Calculated properties

LaCuSbO (P4/nmm); r2SCAN meta-GGA; calculated band gap Eg: 0.00 eV
ScAl3N4 (Cm); HSE06 hybrid DFT; calculated band gap Eg: 5.03 eV